Calculated properties

CuPt-ordered Ga2PAs, biaxially strained by +0.5% in the (0001) plane / HSE06 / calculated Eg (direct) 1.827 eV [measured: GaP0.5As0.5 (alloy, F-43m): smallest direct gap 2.04 eV (polycrystal, 1e+17 carriers per cm³, 300 K, electroreflectance)]
SrMg2SbBi (P3m1) / PBEsol / calculated Eg (direct) 0.980 eV